Crystal; Symmetry; Theory; Shear elastic modulus [GPa]; Modulus of elasticity in tension [GPa]
hexagonal lithium phosphide; -; r2SCAN+rVV10; 37; 85
rhombohedral VW3Se5S3; R3m, #160; r2SCAN+rVV10; 37; 90
monoclinic As2Te2Se; P2_1/c, #14; r2SCAN+D4; 13; 32
rhombohedral tungsten sulfoselenide; R3m, #160; r2SCAN+rVV10; 40; 98
orthorhombic NaIn3S5; Pbam, #55; r2SCAN; 28; 71
orthorhombic TiTa5W5B2; Amm2, #38; r2SCAN; 102; 270
orthorhombic Zn2Pt2SnO8; Pnnm, #58; r2SCAN; 41; 111
tetragonal HgCd2ZnSe4; I-42m, #121; r2SCAN; 18; 48